First-principles data

[BEEF-vdW] Heusler SmCu2In, (110) surface, 4.7 Å thick film (remark: not the ground state): work function = 2.87 eV
[GGA-PBEsol] monoclinic Ti4Mo (space group P21/m, no. 11), (100) surface, 8.9 Å thick film: work function = 3.86 eV
[EV93] Au8Sb, (110)-oriented film, approximately 13 Å thick: work function = 4.28 eV
[r2SCAN meta-GGA] Mo2N (space group Pmmn), (100) surface, 5.7 Å film: work function = 4.03 eV [experiment: Mo2N (phase not stated): work function 5.33 eV]
[HSEsol] Ba2Au (space group I4/mcm), (100) surface, 15.7 Å film: work function = 2.30 eV
[r2SCAN meta-GGA] orthorhombic MoPt2 (space group Immm, no. 71), (110) surface, 6.8 Å thick film: work function = 5.16 eV
[r2SCAN meta-GGA] tetragonal MoIr2Co (space group I4/mmm, no. 139), (100) surface, 5.7 Å thick film: work function = 4.96 eV
[HSE06 hybrid DFT] orthorhombic WMo2Si6 (space group Fmmm, no. 69), (010) surface, 7.8 Å thick film: work function = 4.54 eV
[HISS] triclinic Pt2Cu13 (space group P-1, no. 2), (100) surface, 10.6 Å thick film: work function = 4.41 eV
[vdW-DF3-opt1] tetragonal CrIr (space group P4/mmm, no. 123), (101) surface, 8.6 Å thick film: work function = 5.33 eV
[HSEsol] hexagonal Ca2LaGa6 (space group P6/mmm, no. 191), (10-10) surface, 19.1 Å thick film: work function = 4.22 eV
[r2SCAN meta-GGA] orthorhombic BaPtAl2 (space group Cmcm, no. 63), (001) surface, 7.3 Å thick film: work function = 3.34 eV
[TM] trigonal Pt2PdTe6 (space group P-31m, no. 162), (11-20) surface, 10.5 Å thick film (remark: doubtful: the cell, or its vacuum, may be too small for this result): work function = 4.89 eV
[SCAN+rVV10] tetragonal NbSn2 (space group I4/mcm, no. 140), (101) surface, 8.6 Å thick film: work function = 4.43 eV
[AM05] orthorhombic TlSbO4 (space group Cmmm, no. 65), (100) surface, 10.3 Å thick film: work function = 6.81 eV
[GGA-PBEsol] monoclinic Hf5C4N (space group C2/m, no. 12), (100) surface, 14.1 Å thick film: work function = 4.06 eV
[r2SCAN+D3(BJ)-ATM] monoclinic Y4AlCl5 (space group C2/m, no. 12), (010) surface, 5.6 Å thick film: work function = 3.02 eV
[r2SCAN meta-GGA] trigonal Ta2CN (space group P3m1, no. 156), (11-20) surface, 6.5 Å thick film: work function = 3.95 eV
[r2SCAN+rVV10] hexagonal Sc2Ni3Zn (space group P63/mmc, no. 194), (10-10) surface, 8.6 Å thick film: work function = 3.59 eV
[DFT-LDA] AgCu2Al4 (space group R-3m), (0001) surface, 15.3 Å film: work function = 4.08 eV
[SCAN+rVV10] tetragonal Cu4Zn5 (space group I4/mmm, no. 139), (110) surface, 11.2 Å thick film: work function = 4.62 eV
[GGA-PBEsol] Zr2SeTe3, substitutional hafnium on the zirconium site (next to 6 Te) in a sheet, sublattice concentration 1/12: work function = 4.94 eV
[HSE06 hybrid DFT] Ir8Rh, (100)-oriented film, ~8 Å thick ({110} of the parent cubic lattice): work function = 4.72 eV
[GGA-PBEsol] VFeGa, (110)-oriented film, roughly 10 Å in thickness, outermost Ga sites occupied by Zn: work function = 4.82 eV
[HSE06 hybrid DFT] γ-MoNi3, (001) surface, 13.2 Å thick film: work function = 4.42 eV
[HSE06 hybrid DFT] tetragonal InSn2Sb (space group I-42d, no. 122), (110) surface, 7.0 Å thick film (remark: doubtful: the k-mesh, or the interpolation on it, may be too coarse): work function = 4.30 eV
[N12-SX] L12 TaRh3 (space group Pm-3m), (111) surface, 17.8 Å film: work function = 4.78 eV
[DFT-LDA] rhombohedral Ir2Cu3 (space group R-3m, no. 166), (10-11) surface, 4.6 Å thick film: work function = 5.16 eV
[rMS-RPBEl] Hf2TaSe6, neutral Se vacancy (next to 3 Hf) in a sheet, 27-atom cell (remark: doubtful): work function = 4.82 eV
[mTASK] trigonal AsSeCl (space group P3m1, no. 156), nanosheet, 3 ML (remark: doubtful): work function = 3.31 eV
[r2SCAN+SOC] rhombohedral HfTa2MoC3 (space group R3m, no. 160), (11-20) surface, 4.7 Å thick film: work function = 3.78 eV
[HISS] Pt3Al (space group Pm-3m), (311) surface, 5.8 Å film (remark: doubtful: the cells may differ in a second way, such as a distortion that only some of them made, so their differences needn't come from the stated change): work function = 5.21 eV